Formula & Symmetry & Method & Specific heat at constant volume at 298 K [J/(g K)] \\
\hline
rubidium tetrafluoroberyllate & Pnma, orthorhombic & r2SCAN & 0.562 \\